DFT results

When a free-standing 2D crystal of Zn2PI (R3m) (layer count 3) is calculated with PBE+D3(BJ) (remark: doubtful), the ionization potential is 4.4 eV. When a sheet of W2SeTe3 (C2/m) (1 layer) is calculated with rev-vdW-DF2 (remark: doubtful), the ionization potential is 4.8 eV.